DFT results

(201)-oriented tetragonal PdCs3Br5 surface [No. 127] / r2SCAN+rVV10 / surface energy: 0.24 J/m²